compound; space group; case; functional; remark; result
magnesite (CMgO3); R-3c; +3.6% [11-20] uniaxial strain, lateral dimensions fixed; DFT-PBE; -; "elastic strain energy 7.956 meV/atom; uniaxial stress σ (positive in tension) 7.561 GPa"
Ge7Si5; P3m1; -1.5% equibiaxial strain in (10-10); PET-OMAD-S (machine-learned potential); -; "elastic strain energy 4.854 meV/atom; mean in-plane normal stress in the tension-positive convention -2.450 GPa"
KSn3P3; Pnma; -3.6% uniaxial strain along [010], other dimensions held; DFT-PBE; doubtful; elastic strain energy 9.983 meV/atom
Na2CaNI; P4/mmm; +1.5% uniaxial strain along [100]; PBE+D2; -; "elastic strain energy 0.833 meV/atom; uniaxial stress σ (positive in tension) 0.858 GPa"
PdAuAg2; Pmm2; -2% biaxial strain in the (001) plane; DFT-PBEsol; doubtful; elastic strain energy 9.673 meV/atom
Pb3CdSn2S6; Cmmm; +0.75% biaxial strain in the (100) plane; DFT-r2SCAN; -; "elastic strain energy 1.129 meV/atom; mean in-plane normal stress in the tension-positive convention 1.014 GPa"
Fe2NNiO; I4mm; ε_biax = -2.4% in the (100) plane, all other strains zero; SevenNet-0 (machine-learned potential); -; "elastic strain energy 37.80 meV/atom; mean in-plane normal stress in the tension-positive convention -26.91 GPa"
TiO2(B); C2/m; +1.5% uniaxial strain along [010]; DFT-PBEsol; -; "elastic strain energy 1.914 meV/atom; uniaxial stress σ (positive in tension) 3.661 GPa"
ordered In0.5Ga0.5P0.5As0.5; P-4m2; -2.4% equibiaxial strain in (110); DFT-PBE; -; "elastic strain energy 9.043 meV/atom; mean in-plane normal stress in the tension-positive convention -2.482 GPa"
CMoN3TaV2; P3m1; +1.2% equibiaxial strain in (0001); MACE-MPA-0 (machine-learned potential); -; "elastic strain energy 5.189 meV/atom; mean in-plane normal stress in the tension-positive convention 6.886 GPa"
AlInMgO4; Imma; -2% uniaxial strain parallel to [001]; BLYP; -; "elastic strain energy 1.977 meV/atom; uniaxial stress σ (positive in tension) -2.558 GPa"
B20 CoSi; P213; +1% biaxial strain in the (001) plane; GFN1-xTB (tight binding); -; "elastic strain energy 2.381 meV/atom; mean in-plane normal stress in the tension-positive convention 3.253 GPa"
Ga2PAs; P3m1; +4.5% biaxial strain in the (0001) plane; DFT-r2SCAN; -; "elastic strain energy 45.41 meV/atom; mean in-plane normal stress in the tension-positive convention 7.033 GPa"
MgZn3O4; P3m1; +1.6% biaxial strain in the (0001) plane; PET-OMat-S (machine-learned potential); -; "elastic strain energy 4.010 meV/atom; mean in-plane normal stress in the tension-positive convention 3.171 GPa"
In4O4SSe; P-6m2; ε_biax = +1% in the (0001) plane, all other strains zero; SevenNet-0 (machine-learned potential); -; "elastic strain energy 2.496 meV/atom; mean in-plane normal stress in the tension-positive convention 2.461 GPa"
BiS2Sb; P3m1; +3.6% equibiaxial strain in (0001); PBE+D3(BJ); -; "elastic strain energy 17.74 meV/atom; mean in-plane normal stress in the tension-positive convention 3.038 GPa"
ordered Cd0.25Hg0.25Zn0.5S; P3m1; -3% equibiaxial strain in (0001); MACE-MPA-0 (machine-learned potential); -; "elastic strain energy 13.83 meV/atom; mean in-plane normal stress in the tension-positive convention -3.287 GPa"
KN2NaPb; P-4m2; +0.75% uniaxial strain parallel to [110]; CHGNet 0.3.0 (machine-learned potential); -; "elastic strain energy 0.446 meV/atom; uniaxial stress σ (positive in tension) 0.624 GPa"
ordered Sn0.5Si0.5O2; P2; +1.5% uniaxial strain parallel to [010]; DFT-PBEsol; -; "elastic strain energy 0.102 meV/atom; uniaxial stress σ (positive in tension) 0.456 GPa"
NbP; I41md; -3% equibiaxial strain in (110); DFT-r2SCAN; -; "elastic strain energy 43.52 meV/atom; mean in-plane normal stress in the tension-positive convention -15.11 GPa"
GeSiO4; P21/c; +1.5% uniaxial strain along [001]; PET-OMAD-S (machine-learned potential); -; "elastic strain energy 1.909 meV/atom; uniaxial stress σ (positive in tension) 4.771 GPa"
MgO3Si; C2/m; +1% equibiaxial strain in (001); rigid-ion Morse (force field); -; "elastic strain energy 1.935 meV/atom; mean in-plane normal stress in the tension-positive convention 3.137 GPa"
Co3S4; Fd-3m; +1.5% biaxial strain in the (110) plane; PET-MAD-S 1.6 (machine-learned potential); -; "elastic strain energy 4.034 meV/atom; mean in-plane normal stress in the tension-positive convention 2.929 GPa"
CrZrCN; R3m; -1.5% biaxial strain in the (0001) plane, other dimensions held; r2SCAN+rVV10; "not the ground state; doubtful"; "elastic strain energy 9.987 meV/atom; mean in-plane normal stress in the tension-positive convention -9.683 GPa"
As4In6NP; Pmm2; +1.2% equibiaxial strain in (001); PET-OMat-S (machine-learned potential); -; "elastic strain energy 1.782 meV/atom; mean in-plane normal stress in the tension-positive convention 0.885 GPa"
NiO6Ti2Zn; R3; -2% uniaxial strain parallel to [1-100]; rigid-ion Morse (force field); -; "elastic strain energy 3.543 meV/atom; uniaxial stress σ (positive in tension) -5.527 GPa"
YSc4InN6; Cm; -3% uniaxial strain along [010]; PET-OMAD-S+D3(BJ) (machine-learned potential); -; "elastic strain energy 12.30 meV/atom; uniaxial stress σ (positive in tension) -11.80 GPa"
CaCuP; P63/mmc; -1.5% uniaxial strain parallel to [0001]; DFT-r2SCAN; -; "elastic strain energy 1.186 meV/atom; uniaxial stress σ (positive in tension) -1.466 GPa"
ordered Hg0.5Zn0.5S; Cm; -1.5% uniaxial strain parallel to [010]; Stillinger-Weber (force field); -; "elastic strain energy 1.288 meV/atom; uniaxial stress σ (positive in tension) -1.184 GPa"
Al3As2Sb; Imm2; +2% biaxial strain in the (001) plane; PBE+D3(BJ); -; "elastic strain energy 5.755 meV/atom; mean in-plane normal stress in the tension-positive convention 1.827 GPa"
1T-HfS2; P-3m1; +2.4% equibiaxial strain in (0001); DFT (LDA); -; "elastic strain energy 12.14 meV/atom; mean in-plane normal stress in the tension-positive convention 3.899 GPa"
ordered Sn0.5Si0.125Ge0.375; P3m1; shear strain of +3.6% between the [0001] and [11-20] directions; PET-OMat-S (machine-learned potential); -; "elastic strain energy 2.723 meV/atom; shear stress 0.842 GPa"